First-principles data

When Hf on Al's site next to a vacancy of Al in α-Al2O3 [R-3c] (in its lowest form at each charge) is calculated with r²SCAN (remark: not checked against measurements), the relaxation volume for q = -2, EF at the VBM is 13.6 Å^3, the relaxation volume for q = -2, EF at the CBM is -2.3 Å^3, the change in formation energy per unit tensile biaxial strain in the (001) plane for charge state -2 with the Fermi level at the valence band maximum is -389 meV/%, the rate of change of the formation energy with uniaxial-stress tensile strain along [100], q = -2, Fermi energy at the valence band edge, lowest value over orientations is -166 meV/% and the formation energy change per unit tensile strain under [100] uniaxial stress, highest value over orientations, q = -2, EF at the valence band maximum is -87 meV/%.
When a defect pair of hafnium-site lanthanum and oxygen-site sulfur in m-hafnia (lowest-energy configuration for each charge state) is calculated with DD-r²SCAN (remark: not checked against measurements), the relaxation volume for q = +1, EF at the VBM is 18.8 Å^3, the relaxation volume for q = +1, EF at the CBM is 20.0 Å^3, the change in formation energy per unit tensile biaxial strain in the (001) plane for charge state +1 with the Fermi level at the valence band maximum is -515 meV/% and the strain derivative of the defect formation energy under uniaxial tension along [100], charge state +1, Fermi level at the VBM is -138 meV/%.
We ran DD-r²SCAN on a defect pair of substitutional indium and substitutional platinum in diamond cubic silicon (lowest-energy configuration for each charge state) and found that its relaxation volume for q = +1, EF at the VBM is 10.1 Å^3, its relaxation volume for q = +1, EF at the CBM is 7.4 Å^3, its change in formation energy per unit tensile biaxial strain in the (001) plane for charge state +1 with the Fermi level at the valence band maximum is -79 meV/%, its rate of change of the formation energy with uniaxial-stress tensile strain along [110], q = +1, Fermi energy at the valence band edge, lowest value over orientations is -45 meV/% and its formation energy change per unit tensile strain under [110] uniaxial stress, highest value over orientations, q = +1, EF at the valence band maximum is -29 meV/%.
We ran r²SCAN on C migration by the interstitial mechanism in TaSi2 [P6222] (at the highest saddle for diffusion along [001], C next to 1 Si and 1 Ta) (remark: rough, from a coarse k-mesh) and found that its Ω_rel is 9.7 Å^3.
We ran HSE06 on a defect pair of aluminum-site beryllium and aluminum-site silicon in wurtzite aluminum nitride [P6₃mc] (lowest-energy configuration for each charge state) (remark: not checked against measurements) and found that its Ω_rel at q = 0 is -7.7 Å^3, its strain derivative of the formation energy in charge state 0 under tensile biaxial strain in the (001) plane is 156 meV/%, its minimum ∂E_form/∂ε over orientations, uniaxial tension along [100] with lateral relaxation, charge state 0 is 50 meV/% and its strain derivative of the defect formation energy for uniaxial stress along [100] (tensile strain positive), charge state 0, maximum over defect orientations is 63 meV/%.
We ran HSE06 on a defect pair of oxygen-site sulfur and a vacant oxygen site in magnesium oxide [Fm3̄m] (most stable configuration on the diffusion path) (remark: not checked against measurements) and found that its relaxation volume for q = +2, EF at the VBM is 22.4 Å^3 and its relaxation volume for q = +2, EF at the CBM is 43.0 Å^3.
When a defect pair of germanium-site aluminum and germanium-site aluminum in rutile germania (lowest-energy configuration for each charge state) is calculated with HSE06 (remark: not checked against measurements), the Ω_rel at q = 0 is 0.9 Å^3.
We ran HSE06 on a defect pair of silicon-site gallium and silicon-site vanadium in 4H-silicon carbide (lowest-energy configuration for each charge state) (remark: not checked against measurements) and found that its Ω_rel at q = 0 is 6.1 Å^3, its strain derivative of the formation energy in charge state 0 under tensile biaxial strain in the (001) plane is -197 meV/%, its minimum ∂E_form/∂ε over orientations, uniaxial tension along [100] with lateral relaxation, charge state 0 is -84 meV/% and its strain derivative of the defect formation energy for uniaxial stress along [100] (tensile strain positive), charge state 0, maximum over defect orientations is -75 meV/%.
We ran DD-r²SCAN on a defect pair of silicon-site boron and oxygen-site sulfur in alpha-quartz silica [P3₂21] (lowest-energy configuration for each charge state) (remark: not checked against measurements) and found that its relaxation volume for q = -1, EF at the VBM is 7.4 Å^3, its relaxation volume for q = -1, EF at the CBM is -13.2 Å^3, its change in formation energy per unit tensile biaxial strain in the (001) plane for charge state -1 with the Fermi level at the valence band maximum is -43 meV/%, its rate of change of the formation energy with uniaxial-stress tensile strain along [100], q = -1, Fermi energy at the valence band edge, lowest value over orientations is -40 meV/% and its formation energy change per unit tensile strain under [100] uniaxial stress, highest value over orientations, q = -1, EF at the valence band maximum is 12 meV/%.
We ran DD-r²SCAN on vanadium (V, which isn't a vacancy) on Y's site in cubic Y2O3 [Ia-3] (in its lowest form at each charge) (remark: not checked against measurements) and found that its relaxation volume for q = +1, EF at the VBM is -15.0 Å^3 and its relaxation volume for q = +1, EF at the CBM is -10.4 Å^3.